Ca3Ni7Si2 in R-3m by r²SCAN-L (remark: doubtful: it includes the strain energy of another functional's geometry) → formation energy from the elements -0.4 eV/atom
CsOsNO3 in Pnma by HSE06 hybrid DFT → formation energy from the elements -0.9 eV/atom